Simulation summary

Q: What does r²SCAN+rVV10 give for N/Cu(110) with 16.7 N atoms nm⁻² adsorbed on the originally clean surface (0.72 nm² supercell) (remark: a rebuilt layer, which a real surface needn't reach; from a provisional projection; the slab may be too thin)?
A: The initial (pre-modification) average ICOHP of the surviving Cu–Cu back bonds of a lifted surface Cu that gains 2 N from the added atoms is -0.84 eV and the avg. ICOHP, intact back bonds to Cu (modified surface, lifted surface Cu bonded to 2 added N) is -0.46 eV.